DFT results

An O atom (neighbours In at 2.19 Å (which has 5 O), In at 2.25 Å (5 O), In at 2.29 Å (5 O), In at 2.32 Å (6 O); 1.68 Å from the defect) at an O vacancy (charge +2; the missing O was bonded to 4 In; nearest metals In at 2.0 Å, In at 2.3 Å, In at 2.5 Å, In at 2.6 Å and In at 3.1 Å) in a-InGaZnO (In:Ga:Zn = 4:1:1) was studied in r2SCAN ΔSCF (remark: not checked against measurements; a learned potential made the glass; includes a lasting rearrangement of the glass; without the cell's charged background, about 0.2 eV higher per unit of positive charge), where its EB(O 1s) − ⟨EB(O 1s, defect-free film)⟩ equals 0.12 eV.